Calculated properties

With DFT (PBEsol), we obtain for TaNb2Mn3 (space group P4/mmm) (remark: without LO-TO splitting) a highest-frequency Γ mode without LO–TO splitting of 301 1/cm.